First-principles data

1. BaAg2IrF8 (P2/m), +4.5% biaxial strain in the (100) plane: SevenNet-0 (machine-learned potential) energy relative to the unstrained structure 9.745 meV/atom, half-trace of the in-plane stress tensor (compression negative) 2.210 GPa
2. LaF3 (P63/mmc), -1% uniaxial strain along [0001]: MACE-MPA-0 (machine-learned potential) energy relative to the unstrained structure 0.972 meV/atom, uniaxial stress (tension positive) -2.246 GPa
3. black orthorhombic PbCsI3, +1.5% biaxial strain in the (001) plane: GGA-PBEsol energy relative to the unstrained structure 0.948 meV/atom, half-trace of the in-plane stress tensor (compression negative) 0.334 GPa
4. AlGa2P3 (Cm), -1% biaxial strain in the (010) plane: GFN1-xTB (tight binding) energy relative to the unstrained structure 1.972 meV/atom, half-trace of the in-plane stress tensor (compression negative) -1.446 GPa
5. Cd2Mg3S3Se2 (Imm2), +1.6% biaxial strain in the (010) plane: r²SCAN energy relative to the unstrained structure 3.347 meV/atom, half-trace of the in-plane stress tensor (compression negative) 1.421 GPa
6. TiHf5C2N4 (C2/m), +1.5% biaxial strain in the (001) plane: PET-MAD-S 1.6 (machine-learned potential) energy relative to the unstrained structure 8.052 meV/atom, half-trace of the in-plane stress tensor (compression negative) 7.182 GPa
7. BaBi2Al2O7 (R32), -1% uniaxial strain along [0001]: GGA-PBEsol energy relative to the unstrained structure 0.511 meV/atom, uniaxial stress (tension positive) -0.722 GPa
8. ZnBaO2 (P3121), -1% uniaxial strain along [0001]: MACE-MPA-0 (machine-learned potential) energy relative to the unstrained structure 0.431 meV/atom, uniaxial stress (tension positive) -0.787 GPa
9. hexagonal diamond Si (P63/mmc), -1.2% biaxial strain in the (11-20) plane: SCC-DFTB (tight binding) energy relative to the unstrained structure 3.939 meV/atom, half-trace of the in-plane stress tensor (compression negative) -2.610 GPa
10. MoWRuO8 (Cm), +1.5% biaxial strain in the (100) plane, other dimensions held: GGA-PBEsol (remark: doubtful) energy relative to the unstrained structure 8.833 meV/atom
11. Ga2Ca2O5 (Ima2), +1% biaxial strain in the (001) plane: GGA-PBEsol energy relative to the unstrained structure 1.874 meV/atom, half-trace of the in-plane stress tensor (compression negative) 2.713 GPa
12. Sb4MnSe8 (R-3m), +1.6% biaxial strain in the (0001) plane: SevenNet-l3i5 (machine-learned potential) energy relative to the unstrained structure 2.652 meV/atom, half-trace of the in-plane stress tensor (compression negative) 0.968 GPa